{"compound": "MgPt6Pd", "space_group": "Fm-3m", "system": "Al substituting for Mg, 1 in 4", "method": "r2SCAN+SOC", "density of states within about 0.4 eV of the Fermi level [states/eV per atom]": 0.934}
{"compound": "Nb2GaC MAX phase", "system": "O-for-C substitution, substitution level 1/8", "method": "GGA-PBEsol", "density of states within about 0.4 eV of the Fermi level [states/eV per atom]": 0.434}
{"compound": "AlB2-type VB2", "method": "HSE", "density of states within about 0.4 eV of the Fermi level [states/eV per atom]": 0.286}
{"compound": "Pt9NiSi5", "space_group": "I-4m2", "method": "vdW-DF2", "density of states within about 0.4 eV of the Fermi level [states/eV per atom]": 0.320}
{"compound": "MnAl6", "space_group": "Cmcm", "system": "Si substituting for Al (site 2 of 3), 2.78% Si", "method": "r²SCAN", "density of states within about 0.4 eV of the Fermi level [states/eV per atom]": 0.302}
{"compound": "1T-NbS2", "system": "Mg-for-Nb substitution, dopant: Mg, 25%", "method": "DFT-LDA", "density of states within about 0.4 eV of the Fermi level [states/eV per atom]": 0.312}
{"compound": "HfNi3Ge2", "space_group": "P63/mmc", "system": "neutral Hf-on-Ni antisite (14-fold site), 36-atom cell", "method": "r2SCAN+rVV10", "density of states within about 0.4 eV of the Fermi level [states/eV per atom]": 0.552}
{"compound": "Zr6MnSn2", "space_group": "P-62m", "system": "neutral Mn-on-Sn antisite, 27-atom cell", "method": "DFT-LDA", "density of states within about 0.4 eV of the Fermi level [states/eV per atom]": 1.171, "spin polarisation near the Fermi level [%]": 1.02, "net spin moment of the cell [μB]": 3.112, "largest spin moment on one atom [μB]": 3.060}